HfTi2O6 (No. 12) by DFT-r2SCAN -> mean electron mass 1.50 electron masses
Sr2InAlO5 (No. 36) by DFT-r2SCAN -> mean electron mass 0.37 electron masses
Y2CuB4O10 (No. 14) by DFT-r2SCAN -> mean electron mass 18.00 electron masses
Ag2CdPdCl6 (No. 1) by r²SCAN+rVV10 -> mean electron mass 1.60 electron masses